crystal  symmetry  case  theory  remark  result  measured
rhombohedral Zn₃Ge₂Te₅  R3m  -  HSE  -  calculated minimum vertical gap between the valence and conduction bands 1.60 eV  -
hexagonal Hf₆CoTe₂  P-62m  wavelength: 633, thickness: 10  r2SCAN+rVV10, for the best-conducting or the mean polarisation  -  lowest plasmon energy ħω_p (highest-conductivity or averaged polarization) 19.14 eV  -
BaPt2P2  P4/mmm  -  r2SCAN+rVV10, for the best-conducting or the mean polarisation  above a zero of ε1 at 1.89 eV that is too damped to count  lowest plasmon energy ħω_p (highest-conductivity or averaged polarization) 13.10 eV  -
monoclinic Li₂Ba₂MoO₆  C2/m  no spin  r²SCAN  -  calculated minimum vertical gap between the valence and conduction bands 2.83 eV  -
orthorhombic TmPS  Pnma  -  HSE  4f levels left out  calculated minimum vertical gap between the valence and conduction bands 0.55 eV  -
InGaS3  R3m  -  r2SCAN+rVV10  -  mean conduction-band effective mass parallel to the layers 0.19 m0  -
rhombohedral CdGa₄Bi₄S  R3m  -  r2SCAN+rVV10  -  mass per unit volume 6.92 g/cm^3; energy above the lowest-energy combination of other phases 22 meV/atom; cohesive energy of the solid 2.81 eV atom⁻¹; DOS(EF) 0.02 per eV per atom  -
orthorhombic Na₂MgGeO₄  C222₁  -  r²SCAN  -  mass per unit volume 3.16 g/cm^3; energy above the lowest-energy combination of other phases 8 meV/atom; cohesive energy of the solid 4.59 eV atom⁻¹  -
cubic Ru₂P  Fm-3m  -  GGA-PBEsol  -  mass per unit volume 9.36 g/cm^3; DOS(EF) 1.19 per eV per atom  Ru2P (Pnma): density 9.855 g/cm³ (x-ray)
trigonal Tl₂S  P31m  -  HSE  -  calculated minimum vertical gap between the valence and conduction bands 1.60 eV; calculated band-gap energy (incl. SOC) 1.24 eV  Tl2S (R-3): band gap 1.0 eV (approximate), band gap 1.2 eV
AcBiTe  P4/nmm  -  r2SCAN+D4  -  formation energy from the elements -1.44 eV atom⁻¹  -
monoclinic CsIn₄AlTe₈  C2/m  -  r2SCAN+rVV10  -  volume 33.8 A^3/atom  -